Formula	Symmetry	Case	Method	Remark	Result
rutile GeO2	P42/mnm	interstitial Ti, in the lowest form on its migration path	r²SCAN	not checked against measurements	Ω_rel for q = +2 with EF at the valence-band maximum 27.1 Å^3; relaxation volume in charge state +2 with the Fermi level at the conduction band minimum 43.6 Å^3
wurtzite gallium nitride	P6₃mc, hexagonal	boron replacing gallium paired with a gallium vacancy (B_{Ga}–V_{Ga}), global-minimum configuration found for each charge state	HSE	the spin is unsure; not checked against measurements	relaxation volume of the defect with charge 0 -9.8 Å^3; formation energy sensitivity to equibiaxial tensile strain in the (001) plane for the defect with charge 0, ∂E_form/∂ε 156 meV/%; minimum ∂E_form/∂ε over orientations, uniaxial tension along [100] with lateral relaxation, charge state 0 11 meV/%; maximum ∂E_form/∂ε over orientations, uniaxial tension along [100] with lateral relaxation, charge state 0 81 meV/%
monoclinic zirconia	-	silicon replacing zirconium paired with titanium replacing zirconium (Si_{Zr}–Ti_{Zr}), global-minimum configuration found for each charge state	HSE	not checked against measurements	Ω_rel for q = -1 with EF at the valence-band maximum -0.8 Å^3; relaxation volume in charge state -1 with the Fermi level at the conduction band minimum -0.3 Å^3
4H-silicon carbide	-	aluminum replacing silicon paired with a carbon vacancy (Al_{Si}–V_{C}), global-minimum configuration found for each charge state	r²SCAN	the spin is unsure; not checked against measurements	Ω_rel for q = -1 with EF at the valence-band maximum 1.0 Å^3; relaxation volume in charge state -1 with the Fermi level at the conduction band minimum 0.7 Å^3; gradient of formation energy against tensile biaxial strain, (001) plane, charge -1, p-type limit (EF at VBM) 140 meV/%; strain sensitivity of the defect formation energy under [100] uniaxial tensile stress, signed minimum over orientations (q = -1, Fermi level at VBM) 26 meV/%; maximum strain derivative of the defect formation energy over orientations, uniaxial tension along [100], charge state -1, Fermi level at the VBM 116 meV/%
boron nitride (BN)	F4̄3m, cubic	carbon replacing nitrogen paired with sulfur replacing nitrogen (C_{N}–S_{N}), global-minimum configuration found for each charge state	HSE	not checked against measurements	Ω_rel for q = +1 with EF at the valence-band maximum 10.9 Å^3; relaxation volume in charge state +1 with the Fermi level at the conduction band minimum 11.4 Å^3; minimum dE_f/dε over defect orientations for biaxial tensile strain in the (001) plane, q = +1, EF at the VBM -456 meV/%; maximum dE_f/dε over defect orientations for biaxial tensile strain in the (001) plane, q = +1, EF at the VBM -368 meV/%; strain sensitivity of the defect formation energy under [110] uniaxial tensile stress, signed minimum over orientations (q = +1, Fermi level at VBM) -232 meV/%; maximum strain derivative of the defect formation energy over orientations, uniaxial tension along [110], charge state +1, Fermi level at the VBM -139 meV/%
zinc-blende ZnS	F4̄3m, cubic	chlorine replacing sulfur paired with a sulfur vacancy (Cl_{S}–V_{S}), global-minimum configuration found for each charge state	r²SCAN	not checked against measurements	Ω_rel for q = +1 with EF at the valence-band maximum -8.1 Å^3; relaxation volume in charge state +1 with the Fermi level at the conduction band minimum 1.3 Å^3; minimum dE_f/dε over defect orientations for biaxial tensile strain in the (001) plane, q = +1, EF at the VBM 6 meV/%; maximum dE_f/dε over defect orientations for biaxial tensile strain in the (001) plane, q = +1, EF at the VBM 50 meV/%; strain sensitivity of the defect formation energy under [110] uniaxial tensile stress, signed minimum over orientations (q = +1, Fermi level at VBM) -8 meV/%; maximum strain derivative of the defect formation energy over orientations, uniaxial tension along [110], charge state +1, Fermi level at the VBM 59 meV/%
monoclinic HfO2	P21/c	Sn on Hf's site next to Y on Hf's site, in its lowest form at each charge	DD-r2SCAN	not checked against measurements	relaxation volume of the defect with charge 0 9.3 Å^3
α-quartz SiO2	P3221	Zr on Si's site next to interstitial F, in its lowest form at each charge	DD-r2SCAN	not checked against measurements	relaxation volume of the defect with charge 0 28.4 Å^3
cubic gallium arsenide	-	tin replacing gallium paired with a gallium vacancy (Sn_{Ga}–V_{Ga}), global-minimum configuration found for each charge state	DD-r2SCAN	-	Ω_rel for q = -2 with EF at the valence-band maximum -4.3 Å^3; relaxation volume in charge state -2 with the Fermi level at the conduction band minimum -40.8 Å^3; minimum dE_f/dε over defect orientations for biaxial tensile strain in the (001) plane, q = -2, EF at the VBM 21 meV/%; maximum dE_f/dε over defect orientations for biaxial tensile strain in the (001) plane, q = -2, EF at the VBM 28 meV/%; strain sensitivity of the defect formation energy under [110] uniaxial tensile stress, signed minimum over orientations (q = -2, Fermi level at VBM) 6 meV/%; maximum strain derivative of the defect formation energy over orientations, uniaxial tension along [110], charge state -2, Fermi level at the VBM 16 meV/%
wurtzite beryllium oxide	P6₃mc, hexagonal	boron replacing beryllium paired with fluorine replacing oxygen (B_{Be}–F_{O}), global-minimum configuration found for each charge state	HSE	not checked against measurements	Ω_rel for q = +1 with EF at the valence-band maximum 3.0 Å^3; relaxation volume in charge state +1 with the Fermi level at the conduction band minimum 11.0 Å^3; gradient of formation energy against tensile biaxial strain, (001) plane, charge +1, p-type limit (EF at VBM) -50 meV/%; strain sensitivity of the defect formation energy under [100] uniaxial tensile stress, signed minimum over orientations (q = +1, Fermi level at VBM) -51 meV/%; maximum strain derivative of the defect formation energy over orientations, uniaxial tension along [100], charge state +1, Fermi level at the VBM 46 meV/%
diamond cubic silicon	Fd3̄m, cubic	substitutional gold dopant paired with a substitutional carbon dopant (Au_{Si}–C_{Si}), global-minimum configuration found for each charge state	HSE	-	relaxation volume of the defect with charge 0 -22.1 Å^3; biaxial strain coefficient of the defect formation energy ((001) plane, tensile positive), lowest value over all orientations, charge state 0 141 meV/%; maximum dE_f/dε over defect orientations for biaxial tensile strain in the (001) plane, charge state 0 228 meV/%; minimum ∂E_form/∂ε over orientations, uniaxial tension along [110] with lateral relaxation, charge state 0 20 meV/%; maximum ∂E_form/∂ε over orientations, uniaxial tension along [110] with lateral relaxation, charge state 0 189 meV/%
sapphire (alumina)	-	zinc replacing aluminum paired with an interstitial copper atom (Zn_{Al}–Cuᵢ), global-minimum configuration found for each charge state	r²SCAN	not checked against measurements	Ω_rel for q = +1 with EF at the valence-band maximum 15.2 Å^3; relaxation volume in charge state +1 with the Fermi level at the conduction band minimum 23.2 Å^3
monoclinic gallium oxide	-	carbon replacing oxygen paired with zinc replacing gallium (C_{O}–Zn_{Ga}), global-minimum configuration found for each charge state	r²SCAN	not checked against measurements	Ω_rel for q = +3 with EF at the valence-band maximum 7.3 Å^3; relaxation volume in charge state +3 with the Fermi level at the conduction band minimum 28.9 Å^3; gradient of formation energy against tensile biaxial strain, (001) plane, charge +3, p-type limit (EF at VBM) -105 meV/%; strain derivative of the defect formation energy under uniaxial tension along [100], charge state +3, Fermi level at the VBM -34 meV/%
zirconium disilicide (ZrSi₂)	Cmcm, orthorhombic	one P atom captured by the Zr monovacancy, P coordinated by 2 Si and 5 Zr, one Si atom displaced from its own site onto the Zr sublattice	r²SCAN	rough, from a coarse k-mesh	relaxation volume -0.7 Å^3
zinc-blende indium phosphide	-	yttrium replacing indium paired with an indium vacancy (Y_{In}–V_{In}), lowest-energy state along the hop path	HSE	a rival form or path lies close; the same calculation in r2SCAN missed its lab check	Ω_rel for q = -3 with EF at the valence-band maximum -8.8 Å^3; relaxation volume in charge state -3 with the Fermi level at the conduction band minimum -51.3 Å^3
hafnon (hafnium silicate)	-	yttrium replacing hafnium paired with an interstitial hydrogen atom (Y_{Hf}–Hᵢ), global-minimum configuration found for each charge state	HSEsol	the pair may not be bound; not checked against measurements	Ω_rel for q = -2 with EF at the valence-band maximum 11.6 Å^3; relaxation volume in charge state -2 with the Fermi level at the conduction band minimum 4.4 Å^3; gradient of formation energy against tensile biaxial strain, (001) plane, charge -2, p-type limit (EF at VBM) -164 meV/%; strain sensitivity of the defect formation energy under [100] uniaxial tensile stress, signed minimum over orientations (q = -2, Fermi level at VBM) -105 meV/%; maximum strain derivative of the defect formation energy over orientations, uniaxial tension along [100], charge state -2, Fermi level at the VBM -50 meV/%
cubic diamond (carbon)	-	substitutional arsenic dopant paired with a substitutional beryllium dopant (As_{C}–Be_{C}), global-minimum configuration found for each charge state	DD-r2SCAN	-	relaxation volume of the defect with charge 0 12.8 Å^3; formation energy sensitivity to equibiaxial tensile strain in the (001) plane for the defect with charge 0, ∂E_form/∂ε -669 meV/%; minimum ∂E_form/∂ε over orientations, uniaxial tension along [110] with lateral relaxation, charge state 0 -406 meV/%; maximum ∂E_form/∂ε over orientations, uniaxial tension along [110] with lateral relaxation, charge state 0 -256 meV/%
HZO (HfZrO₄)	Pc, monoclinic	lanthanum replacing zirconium paired with silicon replacing hafnium (La_{Zr}–Si_{Hf}), ordered alloy, ground-state structure in each charge state	DD-r2SCAN	not checked against measurements	Ω_rel for q = -1 with EF at the valence-band maximum 15.3 Å^3; relaxation volume in charge state -1 with the Fermi level at the conduction band minimum 13.2 Å^3; gradient of formation energy against tensile biaxial strain, (001) plane, charge -1, p-type limit (EF at VBM) -326 meV/%; strain derivative of the defect formation energy under uniaxial tension along [100], charge state -1, Fermi level at the VBM -101 meV/%
wurtzite aluminum nitride	-	gallium replacing aluminum paired with silicon replacing aluminum (Ga_{Al}–Si_{Al}), global-minimum configuration found for each charge state	HSE	not checked against measurements	Ω_rel for q = +1 with EF at the valence-band maximum -1.4 Å^3; relaxation volume in charge state +1 with the Fermi level at the conduction band minimum 5.6 Å^3; gradient of formation energy against tensile biaxial strain, (001) plane, charge +1, p-type limit (EF at VBM) 147 meV/%; strain sensitivity of the defect formation energy under [100] uniaxial tensile stress, signed minimum over orientations (q = +1, Fermi level at VBM) 51 meV/%; maximum strain derivative of the defect formation energy over orientations, uniaxial tension along [100], charge state +1, Fermi level at the VBM 53 meV/%
zinc-blende ZnTe	-	tellurium vacancy paired with a tellurium vacancy (V_{Te}–V_{Te}), global-minimum configuration found for each charge state	DD-r2SCAN	the pair may not be bound; not checked against measurements	Ω_rel for q = +4 with EF at the valence-band maximum 69.3 Å^3; relaxation volume in charge state +4 with the Fermi level at the conduction band minimum 136.9 Å^3; minimum dE_f/dε over defect orientations for biaxial tensile strain in the (001) plane, q = +4, EF at the VBM -203 meV/%; maximum dE_f/dε over defect orientations for biaxial tensile strain in the (001) plane, q = +4, EF at the VBM -196 meV/%; strain sensitivity of the defect formation energy under [110] uniaxial tensile stress, signed minimum over orientations (q = +4, Fermi level at VBM) -104 meV/%; maximum strain derivative of the defect formation energy over orientations, uniaxial tension along [110], charge state +4, Fermi level at the VBM -90 meV/%
ZrSiO4	I41/amd	F on O's site next to P on Si's site, in its lowest form at each charge	DD-r2SCAN	the pair may not be bound; not checked against measurements	Ω_rel for q = +2 with EF at the valence-band maximum 1.2 Å^3; relaxation volume in charge state +2 with the Fermi level at the conduction band minimum 9.8 Å^3; gradient of formation energy against tensile biaxial strain, (001) plane, charge +2, p-type limit (EF at VBM) -45 meV/%; strain sensitivity of the defect formation energy under [100] uniaxial tensile stress, signed minimum over orientations (q = +2, Fermi level at VBM) -48 meV/%; maximum strain derivative of the defect formation energy over orientations, uniaxial tension along [100], charge state +2, Fermi level at the VBM 5 meV/%
beta-Si3N4	P63/m	Hf on Si's site next to Si on N's site, in its lowest form at each charge	HSE	not checked against measurements	Ω_rel for q = -2 with EF at the valence-band maximum 14.4 Å^3; relaxation volume in charge state -2 with the Fermi level at the conduction band minimum 10.0 Å^3
magnesium oxide (MgO)	Fm3̄m, cubic	boron replacing magnesium paired with gallium replacing magnesium (B_{Mg}–Ga_{Mg}), global-minimum configuration found for each charge state	DD-r2SCAN	not checked against measurements	Ω_rel for q = +2 with EF at the valence-band maximum 2.1 Å^3; relaxation volume in charge state +2 with the Fermi level at the conduction band minimum 22.9 Å^3; minimum dE_f/dε over defect orientations for biaxial tensile strain in the (001) plane, q = +2, EF at the VBM -40 meV/%; maximum dE_f/dε over defect orientations for biaxial tensile strain in the (001) plane, q = +2, EF at the VBM -21 meV/%; strain sensitivity of the defect formation energy under [110] uniaxial tensile stress, signed minimum over orientations (q = +2, Fermi level at VBM) -41 meV/%; maximum strain derivative of the defect formation energy over orientations, uniaxial tension along [110], charge state +2, Fermi level at the VBM 21 meV/%
Al₃Cu₂	P3̄m1, trigonal	interstitial oxygen atom paired with an aluminum vacancy (Oᵢ–V_{Al}), one Al removed from the 2d site	r²SCAN	only metastable, as the same atoms are lower as a pair	relaxation volume in a 180-site supercell 1.8 Å^3; distance from the point-defect atom to the closest aluminum atom 1.85 Å; offset of the O atom from the centre of the vacant lattice site 2.08 Å; Bader charge on the O point-defect atom -1.76 e
WC	P-6m2	interstitial N, most stable site, N takes a site of C and pushes that atom out, N next to 1 C, host C displaced off the lattice sites	r²SCAN	rough, from a coarse k-mesh	relaxation volume 11.1 Å^3
rutile SnO2	P42/mnm	Sb on Sn's site next to Zn on Sn's site, in its lowest form at each charge	DD-r2SCAN	not checked against measurements	relaxation volume of the defect with charge 0 -1.1 Å^3
sphalerite zinc selenide	-	phosphorus replacing selenium (P_{Se}), global-minimum configuration found for each charge state	DD-r2SCAN	not checked against measurements	relaxation volume of the defect with charge 0 -3.6 Å^3; formation energy sensitivity to equibiaxial tensile strain in the (001) plane for the defect with charge 0, ∂E_form/∂ε 12 meV/%; minimum ∂E_form/∂ε over orientations, uniaxial tension along [110] with lateral relaxation, charge state 0 -8 meV/%; maximum ∂E_form/∂ε over orientations, uniaxial tension along [110] with lateral relaxation, charge state 0 20 meV/%